Relaxed structures from a DFT study of interstitial Zn at the 90° Shockley partial in Si (Fd-3m)

They can include metastable forms and reference structures, such as a clean host or a free molecule. Learned potentials proposed many of the starting structures, and made any amorphous part.

The defect in the dipole's cell (Si576Zn, charge +1, net moment 1 μB), relaxed in r2SCAN:
577
Lattice="18.8433 -18.9121 -0.0004 21.0148 18.9121 -0.0003 0 0 15.3992" pbc="T T T"
Si 16.449 -13.002 0.041
Si 23.085 -12.987 0.044
Si 18.666 -12.208 0.038
Si 25.257 -12.149 0.039
Si 11.928 -9.856 0.028
Si 7.475 -6.65 0.046
Si 9.707 -5.789 0.043
Si 30.691 5.854 0.006
Si 32.94 6.655 0.035
Si 26.25 9.063 0
Si 28.488 9.866 0.026
Si 15.186 12.161 0.024
Si 21.765 12.204 0.03
Si 17.38 12.937 0.009
Si 23.977 12.998 0.041
Si 17.329 15.268 0.019
Si 21.011 -16.151 0.093
Si 16.547 -15.361 0.083
Si 9.699 -3.373 0.065
Si 31.843 -2.925 0.07
Si 5.079 -2.746 0.101
Si 38.042 -0.4 0.126
Si 35.812 0.389 0.13
Si 35.348 2.727 0.084
Si 8.644 2.899 0.128
Si 4.343 3.572 0.098
Si 23.886 15.357 0.08
Si 19.473 16.148 0.067
Si 31.621 -0.616 0.192
Si 2.498 0.404 0.178
Si 4.751 -0.391 0.253
Si 9.092 0.621 0.528
Si 11.358 0.629 1.425
Si 15.735 -0.4 1.695
Si 28.785 -0.435 1.742
Si 24.635 0.407 1.73
Si 19.888 -3.552 1.836
Si 13.147 -3.478 1.824
Si 26.449 -3.546 1.843
Si 28.668 -2.802 1.848
Si 15.446 -2.746 1.823
Si 22.123 -2.742 1.832
Si 22.381 -0.39 1.771
Si 17.994 0.391 1.763
Si 18.274 2.74 1.823
Si 24.941 2.753 1.839
Si 11.772 2.911 1.786
Si 20.509 3.545 1.838
Si 27.234 3.498 1.845
Si 13.986 3.595 1.807
Si 14.049 5.934 1.846
Si 15.268 -9.879 1.924
Si 21.948 -9.841 1.92
Si 28.519 -9.795 1.871
Si 17.505 -9.082 1.916
Si 24.146 -9.027 1.914
Si 30.733 -6.788 1.868
Si 17.545 -6.712 1.877
Si 24.168 -6.679 1.88
Si 13.083 -5.859 1.877
Si 19.78 -5.914 1.872
Si 26.376 -5.894 1.864
Si 20.624 5.902 1.872
Si 27.318 5.876 1.888
Si 29.575 6.643 1.948
Si 16.256 6.699 1.869
Si 22.855 6.699 1.883
Si 9.684 6.801 1.864
Si 16.284 9.042 1.908
Si 22.897 9.061 1.918
Si 11.904 9.807 1.87
Si 18.485 9.834 1.916
Si 25.127 9.85 1.929
Si 17.698 -16.152 2.009
Si 19.894 -15.351 2.01
Si 19.786 -12.996 1.966
Si 15.273 -12.267 1.957
Si 21.984 -12.196 1.962
Si 10.81 -9.03 1.952
Si 10.826 -6.624 1.956
Si 32.923 -6.018 1.968
Si 6.321 -5.883 1.977
Si 32.951 -3.681 1.995
Si 6.253 -3.512 2.014
Si 35.163 -2.913 1.986
Si 8.473 -2.649 2.025
Si 31.705 2.721 1.981
Si 5.44 2.769 2.033
Si 34.077 3.378 1.991
Si 7.567 3.664 2.04
Si 34.045 5.801 1.965
Si 7.506 5.995 1.969
Si 29.6 9.044 1.952
Si 18.463 12.183 1.954
Si 25.111 12.22 1.962
Si 20.655 12.992 1.962
Si 20.56 15.347 2.001
Si 22.752 16.149 2.013
Si 35.005 -0.588 2.078
Si 1.434 -0.403 2.098
Si 39.042 0.401 2.085
Si 5.815 0.423 2.202
Si 30.901 0.493 2.171
Zn 32.784 -0.985 2.416
Si 8.093 -0.311 2.388
Si 12.372 -0.306 3.419
Si 14.663 0.403 3.596
Si 12.027 -2.649 3.74
Si 19.064 -0.406 3.696
Si 25.537 -0.397 3.718
Si 21.314 0.405 3.709
Si 27.734 0.379 3.651
Si 14.99 2.747 3.724
Si 10.771 3.76 3.736
Si 18.626 -9.857 3.845
Si 25.225 -9.82 3.842
Si 14.16 -9.063 3.843
Si 20.842 -9.06 3.839
Si 27.423 -9.044 3.798
Si 14.193 -6.679 3.805
Si 20.869 -6.703 3.803
Si 27.423 -6.721 3.786
Si 29.647 -6.047 3.783
Si 16.446 -5.912 3.797
Si 23.081 -5.899 3.799
Si 29.652 -3.736 3.751
Si 16.546 -3.547 3.754
Si 23.172 -3.546 3.766
Si 18.805 -2.758 3.758
Si 25.385 -2.752 3.76
Si 28.289 2.697 3.811
Si 21.589 2.755 3.762
Si 17.211 3.535 3.751
Si 23.844 3.551 3.77
Si 17.319 5.891 3.79
Si 23.957 5.913 3.806
Si 10.777 6.065 3.776
Si 12.995 6.739 3.776
Si 19.535 6.689 3.802
Si 26.209 6.686 3.819
Si 19.576 9.044 3.839
Si 13.001 9.06 3.797
Si 15.2 9.825 3.838
Si 21.788 9.845 3.848
Si 21.01 -16.153 3.943
Si 16.532 -15.372 3.915
Si 16.439 -13.011 3.884
Si 23.083 -12.99 3.893
Si 18.657 -12.216 3.881
Si 25.255 -12.155 3.888
Si 11.922 -9.865 3.871
Si 7.476 -6.652 3.896
Si 9.707 -5.79 3.892
Si 9.7 -3.374 3.914
Si 35.33 2.713 3.92
Si 30.626 3.436 3.947
Si 4.342 3.569 3.947
Si 30.674 5.835 3.908
Si 32.927 6.641 3.888
Si 26.249 9.064 3.851
Si 28.488 9.864 3.879
Si 15.182 12.159 3.892
Si 21.765 12.204 3.884
Si 17.372 12.947 3.901
Si 23.977 12.997 3.893
Si 23.886 15.356 3.933
Si 19.458 16.149 3.94
Si 31.789 -2.864 3.961
Si 5.079 -2.747 3.951
Si 37.993 -0.404 4.03
Si 2.498 0.403 4.03
Si 8.646 2.899 3.978
Si 17.308 15.282 3.965
Si 4.752 -0.391 4.103
Si 35.734 0.372 4.067
Si 31.119 -0.577 4.385
Si 9.096 0.621 4.377
Si 11.361 0.629 5.274
Si 28.9 -0.648 5.367
Si 15.736 -0.4 5.547
Si 17.995 0.39 5.618
Si 11.772 2.911 5.636
Si 28.519 -9.792 5.721
Si 30.737 -6.782 5.719
Si 17.551 -6.701 5.728
Si 24.148 -6.707 5.727
Si 13.085 -5.861 5.726
Si 19.782 -5.909 5.725
Si 26.353 -5.945 5.71
Si 19.884 -3.551 5.692
Si 26.401 -3.614 5.68
Si 13.149 -3.479 5.673
Si 28.615 -2.94 5.667
Si 15.447 -2.747 5.673
Si 22.115 -2.744 5.692
Si 22.328 -0.39 5.663
Si 24.551 0.425 5.655
Si 18.273 2.739 5.674
Si 24.918 2.764 5.709
Si 20.508 3.544 5.692
Si 27.206 3.524 5.734
Si 13.985 3.595 5.657
Si 14.048 5.934 5.697
Si 20.624 5.901 5.724
Si 16.254 6.698 5.719
Si 22.854 6.699 5.736
Si 9.685 6.803 5.713
Si 11.903 9.813 5.719
Si 13.083 -13.027 5.814
Si 19.779 -13 5.812
Si 15.31 -12.22 5.804
Si 21.977 -12.204 5.81
Si 21.938 -9.852 5.769
Si 15.288 -9.849 5.773
Si 17.519 -9.064 5.765
Si 10.811 -9.033 5.801
Si 24.133 -9.047 5.762
Si 10.828 -6.627 5.804
Si 32.912 -5.968 5.803
Si 6.323 -5.884 5.827
Si 34.17 3.511 5.84
Si 27.307 5.894 5.756
Si 7.507 5.996 5.819
Si 29.567 6.655 5.823
Si 16.283 9.041 5.759
Si 22.898 9.061 5.769
Si 29.599 9.051 5.811
Si 18.486 9.828 5.773
Si 25.127 9.85 5.781
Si 18.464 12.174 5.819
Si 25.113 12.219 5.813
Si 20.653 12.993 5.815
Si 17.686 -16.152 5.852
Si 19.885 -15.354 5.855
Si 32.88 -3.627 5.878
Si 6.255 -3.512 5.863
Si 35.016 -2.771 5.855
Si 8.475 -2.649 5.874
Si 39.05 0.407 5.945
Si 31.933 2.684 5.852
Si 5.441 2.77 5.881
Si 7.568 3.665 5.889
Si 20.562 15.349 5.859
Si 22.754 16.149 5.866
Si 1.439 -0.403 5.95
Si 34.603 -0.43 5.98
Si 5.821 0.425 6.048
Si 8.097 -0.311 6.235
Si 32.307 0.343 6.16
Si 12.373 -0.306 7.27
Si 27.994 0.323 7.362
Si 14.663 0.403 7.447
Si 25.707 -0.399 7.498
Si 27.422 -6.731 7.638
Si 29.642 -6.054 7.637
Si 16.448 -5.909 7.648
Si 23.092 -5.893 7.649
Si 29.651 -3.75 7.611
Si 16.544 -3.546 7.607
Si 23.191 -3.537 7.616
Si 18.803 -2.757 7.614
Si 25.413 -2.745 7.6
Si 12.028 -2.649 7.59
Si 19.047 -0.405 7.564
Si 21.287 0.408 7.59
Si 14.988 2.748 7.575
Si 28.373 2.668 7.612
Si 21.581 2.756 7.622
Si 17.209 3.534 7.602
Si 23.835 3.559 7.637
Si 10.77 3.762 7.586
Si 17.318 5.889 7.639
Si 10.776 6.067 7.627
Si 12.995 6.743 7.626
Si 13 9.064 7.647
Si 16.451 -12.995 7.736
Si 23.081 -12.991 7.741
Si 18.667 -12.207 7.733
Si 25.254 -12.157 7.737
Si 11.927 -9.855 7.724
Si 18.634 -9.847 7.695
Si 25.223 -9.824 7.692
Si 14.166 -9.055 7.694
Si 20.849 -9.054 7.69
Si 27.42 -9.05 7.65
Si 14.195 -6.674 7.657
Si 20.878 -6.696 7.654
Si 7.477 -6.648 7.748
Si 9.709 -5.79 7.742
Si 30.706 5.803 7.74
Si 23.953 5.918 7.664
Si 19.534 6.685 7.654
Si 26.204 6.694 7.682
Si 32.943 6.657 7.737
Si 19.577 9.039 7.691
Si 26.249 9.07 7.708
Si 15.196 9.841 7.681
Si 21.787 9.845 7.697
Si 28.488 9.87 7.734
Si 15.17 12.178 7.723
Si 21.766 12.204 7.732
Si 17.351 12.992 7.73
Si 23.978 12.998 7.742
Si 21.009 -16.152 7.788
Si 16.552 -15.355 7.771
Si 9.703 -3.374 7.763
Si 31.776 -2.872 7.808
Si 5.082 -2.745 7.799
Si 35.352 2.752 7.777
Si 8.645 2.9 7.828
Si 30.711 3.387 7.758
Si 4.341 3.569 7.794
Si 17.263 15.345 7.778
Si 23.89 15.356 7.781
Si 19.437 16.157 7.78
Si 4.762 -0.389 7.949
Si 37.95 -0.4 7.85
Si 2.513 0.407 7.873
Si 35.679 0.394 7.884
Si 31.325 -0.592 8.19
Si 9.096 0.623 8.226
Si 11.36 0.63 9.123
Si 29.073 -0.606 9.183
Si 15.728 -0.4 9.403
Si 26.436 -3.582 9.529
Si 13.147 -3.478 9.525
Si 19.897 -3.545 9.541
Si 28.653 -2.891 9.511
Si 15.445 -2.746 9.526
Si 22.133 -2.739 9.54
Si 22.402 -0.39 9.489
Si 17.983 0.392 9.479
Si 24.666 0.405 9.453
Si 18.267 2.74 9.528
Si 24.958 2.752 9.542
Si 11.771 2.913 9.486
Si 20.501 3.544 9.546
Si 27.26 3.488 9.549
Si 13.984 3.599 9.508
Si 14.046 5.939 9.548
Si 15.293 -9.841 9.624
Si 21.946 -9.844 9.62
Si 28.519 -9.794 9.573
Si 17.525 -9.058 9.616
Si 24.142 -9.036 9.613
Si 30.74 -6.783 9.572
Si 17.557 -6.695 9.578
Si 24.164 -6.692 9.578
Si 13.085 -5.858 9.577
Si 19.79 -5.904 9.575
Si 26.371 -5.92 9.559
Si 20.622 5.899 9.575
Si 27.329 5.869 9.59
Si 16.253 6.702 9.565
Si 22.849 6.703 9.588
Si 9.684 6.802 9.564
Si 16.281 9.046 9.599
Si 22.897 9.064 9.619
Si 11.903 9.812 9.572
Si 18.48 9.843 9.611
Si 25.125 9.857 9.632
Si 18.454 12.195 9.645
Si 17.701 -16.144 9.701
Si 19.897 -15.348 9.705
Si 13.091 -13.016 9.667
Si 19.787 -12.993 9.663
Si 15.319 -12.211 9.656
Si 21.985 -12.197 9.66
Si 10.814 -9.028 9.651
Si 10.828 -6.623 9.655
Si 32.92 -5.978 9.656
Si 6.322 -5.877 9.675
Si 32.871 -3.645 9.713
Si 6.257 -3.508 9.711
Si 35.006 -2.765 9.707
Si 8.477 -2.648 9.723
Si 31.959 2.665 9.708
Si 5.438 2.771 9.731
Si 34.182 3.525 9.694
Si 7.566 3.665 9.74
Si 7.505 5.996 9.669
Si 29.588 6.636 9.654
Si 29.607 9.04 9.654
Si 25.113 12.224 9.663
Si 20.65 12.996 9.657
Si 20.557 15.351 9.694
Si 22.751 16.151 9.707
Si 1.44 -0.401 9.777
Si 34.645 -0.415 9.845
Si 39.054 0.411 9.75
Si 5.825 0.426 9.898
Si 32.364 0.327 10.042
Si 8.099 -0.31 10.085
Si 12.365 -0.306 11.121
Si 28.079 0.316 11.207
Si 25.772 -0.393 11.344
Si 14.654 0.404 11.299
Si 12.025 -2.649 11.441
Si 19.075 -0.404 11.403
Si 21.333 0.403 11.417
Si 14.985 2.748 11.425
Si 10.77 3.761 11.437
Si 18.64 -9.841 11.546
Si 25.226 -9.819 11.543
Si 14.17 -9.05 11.545
Si 20.855 -9.047 11.54
Si 27.423 -9.041 11.5
Si 14.198 -6.67 11.507
Si 20.887 -6.689 11.504
Si 27.43 -6.719 11.488
Si 29.649 -6.037 11.486
Si 16.452 -5.905 11.498
Si 23.102 -5.884 11.499
Si 29.665 -3.73 11.46
Si 16.55 -3.543 11.456
Si 23.209 -3.528 11.466
Si 18.811 -2.755 11.461
Si 25.434 -2.734 11.45
Si 28.394 2.666 11.462
Si 21.594 2.754 11.462
Si 17.205 3.539 11.453
Si 23.851 3.549 11.466
Si 17.315 5.895 11.488
Si 23.96 5.912 11.503
Si 10.775 6.067 11.478
Si 12.992 6.748 11.48
Si 19.532 6.688 11.498
Si 26.21 6.686 11.512
Si 19.576 9.041 11.527
Si 12.997 9.07 11.502
Si 26.251 9.065 11.548
Si 15.2 9.827 11.53
Si 21.786 9.848 11.545
Si 21.008 -16.15 11.641
Si 16.568 -15.345 11.622
Si 16.462 -12.986 11.586
Si 23.083 -12.988 11.593
Si 18.676 -12.2 11.583
Si 25.255 -12.153 11.589
Si 11.93 -9.848 11.575
Si 7.475 -6.646 11.593
Si 9.708 -5.789 11.592
Si 9.7 -3.373 11.615
Si 5.083 -2.744 11.646
Si 35.375 2.761 11.623
Si 30.727 3.394 11.598
Si 4.341 3.571 11.646
Si 30.715 5.81 11.587
Si 32.95 6.666 11.588
Si 28.487 9.872 11.571
Si 15.182 12.158 11.567
Si 21.765 12.206 11.577
Si 17.359 12.982 11.574
Si 23.978 13 11.59
Si 17.277 15.333 11.609
Si 23.891 15.358 11.624
Si 19.449 16.153 11.623
Si 31.801 -2.876 11.653
Si 38.021 -0.397 11.68
Si 2.508 0.407 11.711
Si 35.791 0.414 11.691
Si 8.644 2.901 11.678
Si 4.758 -0.389 11.793
Si 31.388 -0.593 12.058
Si 9.091 0.623 12.079
Si 11.355 0.629 12.976
Si 29.141 -0.59 13.074
Si 15.733 -0.399 13.245
Si 22.421 -0.388 13.334
Si 17.992 0.393 13.313
Si 24.69 0.406 13.292
Si 11.77 2.911 13.336
Si 28.519 -9.788 13.424
Si 30.735 -6.761 13.431
Si 17.561 -6.693 13.428
Si 24.171 -6.685 13.428
Si 13.085 -5.859 13.428
Si 19.794 -5.901 13.424
Si 26.378 -5.909 13.409
Si 26.454 -3.569 13.383
Si 13.147 -3.477 13.374
Si 19.902 -3.542 13.389
Si 28.674 -2.868 13.366
Si 15.445 -2.746 13.373
Si 22.141 -2.735 13.387
Si 18.273 2.742 13.372
Si 24.953 2.755 13.383
Si 20.508 3.546 13.387
Si 27.242 3.503 13.375
Si 13.983 3.596 13.357
Si 14.047 5.935 13.396
Si 20.624 5.904 13.42
Si 27.321 5.88 13.43
Si 16.253 6.701 13.419
Si 22.854 6.699 13.431
Si 9.684 6.806 13.415
Si 11.899 9.829 13.428
Si 13.102 -13.005 13.516
Si 19.786 -12.992 13.517
Si 15.327 -12.205 13.508
Si 21.984 -12.195 13.513
Si 15.297 -9.837 13.475
Si 21.948 -9.841 13.471
Si 17.528 -9.055 13.467
Si 10.813 -9.028 13.502
Si 24.145 -9.03 13.464
Si 10.828 -6.623 13.506
Si 32.933 -6.003 13.499
Si 6.321 -5.882 13.525
Si 32.907 -3.679 13.534
Si 35.039 -2.792 13.543
Si 34.204 3.539 13.542
Si 7.506 5.998 13.52
Si 29.573 6.664 13.48
Si 16.283 9.044 13.453
Si 22.897 9.062 13.466
Si 29.6 9.057 13.493
Si 18.487 9.825 13.454
Si 25.127 9.85 13.477
Si 18.468 12.169 13.479
Si 25.111 12.22 13.51
Si 20.656 12.992 13.506
Si 20.571 15.348 13.536
Si 17.697 -16.145 13.558
Si 19.894 -15.347 13.561
Si 6.253 -3.511 13.562
Si 8.472 -2.648 13.575
Si 1.458 -0.399 13.629
Si 34.793 -0.432 13.62
Si 39.082 0.414 13.601
Si 31.98 2.706 13.551
Si 5.439 2.771 13.582
Si 7.566 3.666 13.59
Si 22.761 16.151 13.554
Si 5.812 0.425 13.75
Si 32.593 0.403 13.763
Si 8.09 -0.311 13.937
Si 12.37 -0.306 14.97
Si 28.089 0.35 15.062
Si 14.661 0.403 15.145
Si 19.067 -0.404 15.243
Si 25.774 -0.387 15.202
Si 21.318 0.406 15.249
Si 27.43 -6.706 15.342
Si 16.449 -5.909 15.347
Si 23.1 -5.883 15.348
Si 29.661 -3.679 15.337
Si 16.547 -3.545 15.304
Si 23.208 -3.527 15.316
Si 18.806 -2.756 15.306
Si 25.436 -2.729 15.3
Si 12.025 -2.649 15.29
Si 14.989 2.747 15.273
Si 28.355 2.702 15.295
Si 21.592 2.756 15.309
Si 17.21 3.536 15.3
Si 23.851 3.549 15.313
Si 10.769 3.76 15.286
Si 17.319 5.893 15.338
Si 10.776 6.065 15.326
Si 12.995 6.741 15.326
Si 19.535 6.69 15.35
Si 13.001 9.062 15.345
Si 18.635 -9.848 15.397
Si 25.229 -9.813 15.393
Si 14.165 -9.057 15.395
Si 20.851 -9.05 15.391
Si 27.426 -9.032 15.352
Si 14.196 -6.674 15.357
Si 20.884 -6.692 15.354
Si 29.645 -6.001 15.351
Si 30.655 3.464 15.388
Si 23.959 5.912 15.352
Si 26.211 6.684 15.363
Si 19.576 9.045 15.384
Si 15.2 9.827 15.386
Si 21.788 9.845 15.395
